alpha-cristobalite SiO2 (101) surface, single silanol coverage 4.9 /nm², reaction O-Hf(NEtMe)3* + NH3 → O-Hf(NH2)(NEtMe)2* + HNEtMe (co-reactant's ligand exchange; following O-H* + Hf(NEtMe)4 → O-Hf(NEtMe)3* + HNEtMe; the grafted Hf is bonded to one O and one OH of the surface), in-plane supercell area 1.63 nm²
functional: HSE06-D3(BJ)//r2SCAN+rVV10
remark: r2SCAN+rVV10 missed its lab check on barriers; a barrierless path may exist; a lower path may exist; other bonds change too
activation energy with respect to the adsorbed reactant: 1.21 eV
relative energy of the transition state (zero = separated reactants): 0.45 eV
reverse barrier from the adsorbed products: 1.00 eV